When the surface reaction AlI₃(ads) → AlI₂(ads) + I(ads) on Al/Rh-terminated RhAl(110) initially covered with PF₃ at 3.0 per nm² (slab cell with a surface area of 1.01 nm²) is calculated with rev-vdW-DF2 (remark: this method missed its lab check on clean surfaces' barriers; a bond is so stretched that an adsorbate may be little more than its pieces; an adsorbed state may be short-lived; it may split as it lands; the layer rearranges into a higher form than its reference, and a lower one may exist; no saddle, as the path falls straight to the products), the barrier along the proposed path, relative to the adsorbed reactant is 0.18 eV.

When the reaction SiH2I2* → SiHI2* + H* on Si-terminated NbSi2(10-12) precovered with 6.5 Br per nm² (1.53 nm² cell) is calculated with rev-vdW-DF2 (remark: this method missed its lab check on clean surfaces' barriers; the surface itself rearranges; the layer rearranges into a higher form than its reference, and a lower one may exist; the barrier may be far too high, as the top wasn't joined to the reactant; no saddle, as the path falls straight to the products), the barrier along the proposed path, relative to the adsorbed reactant is 1.17 eV, the highest energy on the proposed pathway, referenced to products adsorbed on separate slabs is 0.97 eV and the highest energy on the proposed pathway, relative to the vapor-phase reactant is 0.71 eV.